DFT results

[r²SCAN+rVV10] Na2Mg2SbBi (space group P4mm) (remark: doubtful: it includes the strain energy of another functional's geometry): ΔEf = -0.6 eV per atom
[DFT-LDA] In4P2AsSb (space group P3m1): ΔEf = -0.1 eV per atom